{"compound": "In4PAsBiSb", "space_group": "No. 6", "method": "optPBE-vdW", "speed of sound (shear waves, polycrystal) [km s⁻¹]": 1.791, "Θ_D (elastic) [K]": 185.2}